DFT results

Within HSE06, Ba4PbO5 [I4] is found to have a lowest zone-center optical phonon frequency (negative if imaginary) of -78.45 cm-1.